First-principles data

compound, symmetry, case, method, remark, surface energy [J/m2]
tetragonal Bi1 Nd2 O2(105) surface, No. 139, -, PBEsol, -, 0.95
monoclinic AlNbO4, C2/m, (001) surface, r2SCAN, -, 0.89
NiAs-type BaO(11-24) surface, No. 194, -, r2SCAN, -, 0.53
cubic Pt1 S2(100) surface, No. 227, -, r2SCAN, -, 0.92
monoclinic Al2 Ga2 In1 Sb5(12-3) surface, No. 5, -, r2SCAN, -, 0.57
half-Heusler HfCoSb, F-43m, "(331) surface, no spin", r2SCAN, may be polar, 2.07
hexagonal Ba2 Na2 O1(10-13) surface, No. 194, -, r2SCAN, -, 0.27
Cu2SiTe3, Pnnm, (011) surface, r2SCAN, -, 0.25
orthorhombic Ge1 O16 Ti7(100) surface, No. 47, -, r2SCAN, -, 0.90
Hg3SeS2, Pnma, (001) surface, r²SCAN+rVV10, perhaps lowered by a distortion, 0.28
PdPt4S5, P42/mmc, (001) surface, r2SCAN, -, 0.93
rhombohedral Ba1 Br3 Cl11 W6(01-12) surface, No. 146, -, r2SCAN, -, 0.12
alpha-HgS(10-12) surface, -, -, r2SCAN, -, 0.23
triclinic Cl4 Cs1 Ga2 Li1 S2(110) surface, No. 1, -, r2SCAN, -, 0.22
MgRhIn, P-62m, (0001) surface, r2SCAN, -, 1.18
ScFeRh2, P4/mmm, (101) surface, r2SCAN, -, 2.09